DFT results

- 10 µm of 3C-Al3GaN4, doped to 2e15 cm⁻³: PBE bands corrected to HSE06 with PBE electron-phonon scattering, in an energy-diffusion equation field at which electrons ionise 10⁴ times per cm 3.71 MV/cm
- 20 µm of 3C-SiC, doped to 7e15 cm⁻³: PBE bands corrected to HSE06 with PBE electron-phonon scattering, in an energy-diffusion equation field at which electrons ionise 10⁴ times per cm 1.27 MV/cm
- 25 µm of 2H-GaN, doped to 2e15 cm⁻³: PBE bands corrected to HSE06 with PBE electron-phonon scattering, in an energy-diffusion equation field at which electrons ionise 10⁴ times per cm 3.66 MV/cm
- 10 µm thick 2H-Al<sub>3</sub>GaN<sub>4</sub> layer with a doping concentration of 2 × 10¹⁵ cm⁻³: PBE bands corrected to HSE06 with PBE electron-phonon scattering, in an energy-diffusion equation field at which electrons ionise 10⁴ times per cm 6.00 MV/cm
- layer of lonsdaleite-structure carbon of thickness 20 µm containing 4×10¹⁵ dopant atoms per cm³: PBE bands corrected to HSE06 with PBE electron-phonon scattering, in an energy-diffusion equation field at which electrons ionise 10⁴ times per cm 6.77 MV/cm